We ran r2SCAN+rVV10 on the barium calcium tin chloride BaCaSn2Cl8 (P-1, #2) and found that its NN Sn–Cl separation is 2.60 Å, its NN Ca–Cl separation is 2.73 Å and its NN Ba–Cl separation is 3.03 Å. We ran r2SCAN+rVV10 on RbCrP2Se2S5 (C2) and found that its NN P–S separation is 2.01 Å, its NN P–Se separation is 2.18 Å, its NN Cr–S separation is 2.42 Å and its NN Rb–S separation is 3.46 Å.